Calculated properties

Compound, System, Method, Strain energy per atom [meV per atom], Axial stress under uniaxial loading (tensile positive) [GPa]
rock-salt titanium carbide, -1% uniaxial strain along [111], GFN1-xTB (tight binding), 1.066, -3.535